Formula & Symmetry & Case & Theory & Remark & Result & measured \\
\hline
GaIrFeTi & No. 216 & at T = 600 K & r²SCAN & - & frequency below which phonons contribute 50% of κL in 100 nm grains 96 cm⁻¹; frequency below which phonons contribute 90% of κL in 100 nm grains 222 cm⁻¹ & - \\
rubidium pentafluoroantimonate & No. 63 & - & r²SCAN & - & Fröhlich coupling constant α for electrons 6.42; hole Fröhlich parameter αh 20.7; average longitudinal optical (LO) phonon energy 33 meV & - \\
rhombohedral graphite (C) & R-3m & at 300 K & r²SCAN+rVV10 & Its ground state's k-mesh showed a gap that its calculated bands lack, so these runs had an insulator's smearing and k-points, and their numbers may be far off; metallic, and in good metals electrons carry most of the heat; the lattice part leaves out scattering by electrons, so may be too high & lattice heat conductivity 990 W m⁻¹ K⁻¹; lattice thermal conductivity κl in the absence of isotopic disorder 1000 W m⁻¹ K⁻¹; lattice contribution to the thermal conductivity with 100 nm grains 250 W m⁻¹ K⁻¹; lattice heat diffusivity 620 mm²/s; volumetric specific heat at constant volume 1.61 MJ/(m³ K); heat-capacity-weighted mean anharmonic linewidth relative to frequency (%) 0.22 & C (diamond, Fd-3m): thermal conductivity 2000 W/(m K) (type I) \\
AgCd2AlS4 & I-42m & - & r²SCAN & - & root-mean-square displacement of Ag along one axis at 298 K 0.170 angstrom; root-mean-square displacement of Cd along one axis at 298 K 0.130 angstrom; root-mean-square displacement of Al along one axis at 298 K 0.102 angstrom; root-mean-square displacement of S along one axis at 298 K 0.114 angstrom & - \\
AuSm₃O₆ & No. 2 & conduction electrons & r²SCAN + SOC & - & Seebeck coefficient (1e+18 cm⁻³ doping, 900 K) -733 μV K⁻¹; Seebeck coefficient (1e+19 cm⁻³ doping, 900 K) -535 μV K⁻¹; Seebeck coefficient (1e+20 cm⁻³ doping, 900 K) -336 μV K⁻¹; Seebeck coefficient (1e+21 cm⁻³ doping, 900 K) -140 μV K⁻¹ & - \\
full-Heusler CrRu₂Ge & - & at T = 600 K & r²SCAN & - & 50% thermal conductivity accumulation frequency 147 cm⁻¹; 90% thermal conductivity accumulation frequency 215 cm⁻¹ & - \\
VPt8 & I4/mmm & at 300 K & r²SCAN & - & third-order force as a percentage of the second-order force for classical thermal displacements 16; four-phonon scattering as a percentage of all scattering of heat-carrying phonons 6 & - \\
CuPt-ordered InGaAs2 & R3m & electrons & r²SCAN + SOC & The undoped crystal's own electrons and holes change the coefficient by 10 μV/K or more up to 10¹⁸ per cm³ at 600 K and up to 10¹⁹ at 900 K, and the second set's often at heavier doping and lower temperature too. Those values hang on the gap, and on giving electrons and holes the same relaxation time. r2SCAN usually makes a gap too narrow. HSE06 gives these bands a gap of 0.38 eV & max. power factor/τ (Seebeck magnitude ≥ 100 μV/K, T = 300 K) 0.55 ×10¹⁰ W/(m K² s); max. power factor/τ (Seebeck magnitude ≥ 100 μV/K, T = 600 K) 1.8 ×10¹⁰ W/(m K² s); max. power factor/τ (Seebeck magnitude ≥ 100 μV/K, T = 900 K) 5.0 ×10¹⁰ W/(m K² s) & - \\